Crystal, Space group, System, Functional, Frequency below which heat is carried (50%) [cm-1], Frequency below which heat is carried (90%) [cm-1]
CuBiS, "P1, No. 1", at 300 kelvin, DFT-r2SCAN, 36, 141
Ba3In(BO3)3, R-3, at 600 K, DFT-r2SCAN, 47, 105
RuCa4O6, "R-3c, No. 167", at 300 kelvin, DFT-r2SCAN, 80, 244
AlNaK2As2, "Ibam, No. 72", at 300 kelvin, r2SCAN+rVV10, 50, 150
HfMnSr2Se5, "Cmc21, No. 36", at 300 kelvin, r2SCAN+rVV10, 32, 105
CsUO3F, P21/m, at 300 K, DFT-r2SCAN, 44, 478
ordered Mg0.5Hg0.5Se, "Pmn21, No. 31", at 300 kelvin, r2SCAN+rVV10, 66, 95
Ta2Ru3Sn2, R3m, at 600 K, DFT-r2SCAN, 66, 154
MgNiPdO4, Imma, at 600 K, r2SCAN+U, 68, 175
SrLiBO3, "P21/c, No. 14", at 600 kelvin, DFT-r2SCAN, 61, 127
Al4GaAgS8, "P-42m, No. 111", at 300 kelvin, DFT-r2SCAN, 77, 218
GeRuS, "Pmn21, No. 31", at 600 kelvin, DFT-r2SCAN, 77, 124
CsSiP2O7F, "P21, No. 4", at 600 kelvin, DFT-r2SCAN, 124, 500
La3WO9B, "P63, No. 173", at 300 kelvin, DFT-r2SCAN, 49, 325
Zn3As2O8, "P21/c, No. 14", at 300 kelvin, DFT-r2SCAN, 41, 206
La3MoO6, R-3, at 600 K, r2SCAN+U, 45, 128
6H-perovskite Ru2NiBa3O9, -, at 300 kelvin, r2SCAN+U, 59, 176
FeLi4N2, "P-1, No. 2", at 300 kelvin, DFT-r2SCAN, 70, 171
AgLaO3, "Pbcm, No. 57", at 600 kelvin, DFT-r2SCAN, 49, 141
MoTe2, P-6m2, at 300 K, r2SCAN+rVV10, 50, 90
ScVP2O8, "C2/m, No. 12", at 600 kelvin, r2SCAN+U, 96, 274
YAB (YAl3(BO3)4), R32, at 300 K, DFT-r2SCAN, 110, 295
KPrPdO3, C2/m, at 300 K, DFT-r2SCAN, 52, 191
Ni3Cs2S4, "Fmmm, No. 69", at 600 kelvin, DFT-r2SCAN, 80, 178
SnIrSe, P21/c, at 600 K, DFT-r2SCAN, 52, 109
Ta2O5, Cm, at 600 K, DFT-r2SCAN, 61, 473
CaAl2Si2O8, P-3c1, at 600 K, DFT-r2SCAN, 103, 349
SrBiO5As, "P-1, No. 2", at 600 kelvin, DFT-r2SCAN, 40, 262
CrSbS3, "Pnma, No. 62", at 300 kelvin, r2SCAN+rVV10, 70, 176
AlSr3N3, "P63/m, No. 176", at 300 kelvin, DFT-r2SCAN, 51, 121
Fe2Sr2LiN3, "C2/c, No. 15", at 600 kelvin, DFT-r2SCAN, 68, 163
AlPSe, "C2/m, No. 12", at 600 kelvin, r2SCAN+rVV10, 58, 147